compound & symmetry & case & method & result \\
\hline
In$_{3}$GaS$_{4}$ & R3m, #160 & - & DD-r2SCANH with spin-orbit coupling & offset of the lowest direct gap above the band gap computed with DD-r²SCANH 0.00 eV \\
kyawthuite (BiSbO$_{4}$) & - & - & MPB, on r2SCAN+rVV10 with the gap of HSE06 & shortest anomalous-dispersion wavelength λ$_{min}$ of a waveguide 590 nm \\
Li$_{2}$Ti$_{4}$O$_{9}$ & P$\bar{3}$c1, #165 & - & r2SCAN with the gap of HSE06, with independent particles & imaginary part of the film's refractive index at 365 nm 0.00; refractive index n of the film at 365 nm 2.43 \\
Y$_{3}$Ni$_{2}$B$_{6}$ & Immm, #71 & - & r²SCAN & volumetric mass density 5.76 g cm⁻³; ΔE vs. competing phases 75 meV atom⁻¹; atomization energy per atom 5.88 eV per atom; electronic density of states at the Fermi level N(E$_{F}$) 0.34 per eV per atom \\
(1 1 1)-oriented TaNbZn$_{4}$Ga$_{2}$ surface & P4/mmm, #123 & - & r²SCAN & work function 4.35 eV \\
Mg2HgCdSe4 & I-42m & - & r2SCAN+rVV10 & ΔH$_{f}$ -0.96 eV per atom \\
Cu(CO)(HF)(BF$_{4}$) & P2$_{1}$/m, #11 & - & r2SCAN+U+rVV10 & calculated VBM–CBM gap 4.30 eV \\
Sc$_{4}$Zr$_{2}$Tc$_{3}$Al$_{3}$ & P$\bar{3}$m1, #164 & - & r2SCAN, with independent particles & imaginary part of the film's refractive index at 365 nm 3.28; refractive index n of the film at 365 nm 3.27 \\
Hf$_{3}$Zr$_{4}$GeO$_{16}$ & P$\bar{4}$2m, #111 & wavelength: 506 & HSE06 with independent particles, at 506 nm & sub-direct-gap refractive index at 506 nm calculated with the HSE06 hybrid functional 2.11; HSE06 birefringence at 506 nm (if below the direct band gap) 0.061 \\
Na$_{4}$ScAs & I4/mmm, #139 & - & r²SCAN & ΔH$_{f}$ -0.49 eV per atom \\
Na$_{3}$Li$_{3}$Lu$_{4}$O$_{9}$ & P2$_{1}$/m, #11 & - & HSE06, of the electrons alone, at long wavelengths & refractive index 1.786; optical anisotropy Δn 0.164 \\
MgHf$_{3}$C$_{2}$N$_{2}$ & R$\bar{3}$m, #166 & - & r2SCAN, with independent particles & imaginary part of the film's refractive index at 193 nm 1.34; refractive index n of the film at 193 nm 2.46 \\